According to r2SCAN, CrAlBiO6 [P42nm, No. 102] has a rms displacement at 298 K (O, c) of 0.065 Å and a rms displacement at 298 K (O, perpendicular to c) of 0.075 Å.
According to r2SCAN, NiCa2N2 [I4/mmm, No. 139] has a rms displacement at 298 K (Ca, c) of 0.077 Å, a rms displacement at 298 K (Ca, perpendicular to c) of 0.078 Å, a rms displacement at 298 K (Ni, c) of 0.067 Å, a rms displacement at 298 K (Ni, perpendicular to c) of 0.083 Å, a rms displacement at 298 K (N, c) of 0.073 Å and a rms displacement at 298 K (N, perpendicular to c) of 0.087 Å.
At the r2SCAN level, IrRhSr2O8 [P-1, No. 2] shows a rms displacement at 298 K (Ir, a) of 0.081 Å, a rms displacement at 298 K (Ir, b) of 0.056 Å, a rms displacement at 298 K (Ir, c) of 0.074 Å, a rms displacement at 298 K (O, a) of 0.113 Å, a rms displacement at 298 K (O, b) of 0.089 Å and a rms displacement at 298 K (O, c) of 0.099 Å.
At the r²SCAN+U level, PbSb2O6-type manganese(II) antimonate shows a rms displacement at 298 K (Mn, c) of 0.083 Å, a rms displacement at 298 K (Mn, perpendicular to c) of 0.087 Å, a rms displacement at 298 K (Sb, c) of 0.071 Å, a rms displacement at 298 K (Sb, perpendicular to c) of 0.059 Å, a rms displacement at 298 K (O, c) of 0.081 Å and a rms displacement at 298 K (O, perpendicular to c) of 0.078 Å.
According to r2SCAN, BiZn2O2(PO4) [Pnma] has a rms displacement at 298 K (P, a) of 0.074 Å, a rms displacement at 298 K (P, b) of 0.069 Å, a rms displacement at 298 K (P, c) of 0.073 Å, a rms displacement at 298 K (O, a) of 0.107 Å, a rms displacement at 298 K (O, b) of 0.100 Å and a rms displacement at 298 K (O, c) of 0.095 Å.
At the r2SCAN level, Ba7NbB6O18 [R-3, No. 148] shows a rms displacement at 298 K (Ba, c) of 0.098 Å, a rms displacement at 298 K (Ba, perpendicular to c) of 0.102 Å, a rms displacement at 298 K (Nb, c) of 0.068 Å, a rms displacement at 298 K (Nb, perpendicular to c) of 0.076 Å, a rms displacement at 298 K (B, c) of 0.085 Å and a rms displacement at 298 K (B, perpendicular to c) of 0.092 Å.
According to r2SCAN, TiCu4Se4 [I-42m, No. 121] has a rms displacement at 298 K (Cu, c) of 0.117 Å, a rms displacement at 298 K (Cu, perpendicular to c) of 0.119 Å, a rms displacement at 298 K (Ti, c) of 0.078 Å, a rms displacement at 298 K (Ti, perpendicular to c) of 0.076 Å, a rms displacement at 298 K (Se, c) of 0.097 Å and a rms displacement at 298 K (Se, perpendicular to c) of 0.095 Å.
At the r2SCAN level, plutonium(III) orthophosphate monazite shows a rms displacement at 298 K (O, a) of 0.086 Å, a rms displacement at 298 K (O, b) of 0.094 Å and a rms displacement at 298 K (O, c) of 0.088 Å.
According to r2SCAN, SnNa5P3 [P21/c, No. 14] has a rms displacement at 298 K (P, a) of 0.111 Å, a rms displacement at 298 K (P, b) of 0.116 Å and a rms displacement at 298 K (P, c) of 0.113 Å.
At the r2SCAN level, KAlC2O6 [R-3, No. 148] shows a rms displacement at 298 K (K, c) of 0.104 Å, a rms displacement at 298 K (K, perpendicular to c) of 0.120 Å, a rms displacement at 298 K (Al, c) of 0.098 Å, a rms displacement at 298 K (Al, perpendicular to c) of 0.066 Å, a rms displacement at 298 K (C, c) of 0.093 Å and a rms displacement at 298 K (C, perpendicular to c) of 0.070 Å.
According to r²SCAN+rVV10, Al4(P2S6)3 [C2] has a rms displacement at 298 K (Al, a) of 0.092 Å, a rms displacement at 298 K (Al, b) of 0.094 Å, a rms displacement at 298 K (Al, c) of 0.119 Å, a rms displacement at 298 K (P, a) of 0.082 Å, a rms displacement at 298 K (P, b) of 0.084 Å and a rms displacement at 298 K (P, c) of 0.105 Å.
At the r2SCAN level, ZrMn2 [P63/mmc] shows a rms displacement at 298 K (Zr, c) of 0.067 Å, a rms displacement at 298 K (Zr, perpendicular to c) of 0.068 Å, a rms displacement at 298 K (Mn, c) of 0.078 Å and a rms displacement at 298 K (Mn, perpendicular to c) of 0.069 Å.